Computed values

cubic Laves phase Al2Eu(110) slab, half a plane of Al termination above EuAl / r2SCAN / tensile surface stress τ averaged over in-plane directions 0.3 N/m